DFT results

Ga2GeSe (I-42d) / r2SCAN+rVV10 / net moment 0.00 μB per atom
W3Mo3S20 (No. 6) / vdW-DF-cx / net moment 0.00 μB per atom
MgGeSe3 (Pm) / r2SCAN meta-GGA / net moment 0.00 μB per atom
Ho3Zr2Al4 (No. 193) / r2SCAN meta-GGA (remark: 4f moments left out) / net moment 0.33 μB per atom
Li3Ag5Si4P8 (No. 1) / r2SCAN meta-GGA / net moment 0.00 μB per atom
TbBO3 (No. 167) / r2SCAN meta-GGA (remark: 4f moments left out) / net moment 0.00 μB per atom
ScAl7N8 (Cm) / HSE06 hybrid DFT / net moment 0.00 μB per atom
β-SnWO4 / r2SCANh / net moment 0.00 μB per atom
Li4ScZn12Al12 (No. 217) / r2SCAN meta-GGA / net moment 0.00 μB per atom
In4Ga4GeSiTe8 (No. 81) / r2SCAN+rVV10 / net moment 0.00 μB per atom
BaPbTi2O6 (No. 38) / r2SCAN meta-GGA / net moment 0.00 μB per atom
LiBSe2 (No. 115) / r2SCAN+rVV10 / net moment 0.00 μB per atom
CdTeO3 (No. 61) / r2SCAN+rVV10 / net moment 0.00 μB per atom
SrCu10O6 (No. 52) / r2SCAN+U / net moment 0.00 μB per atom
HfP2O7 (No. 19) / r2SCAN meta-GGA / net moment 0.00 μB per atom
IrPdIn2 (No. 225) / r2SCAN meta-GGA / net moment 0.00 μB per atom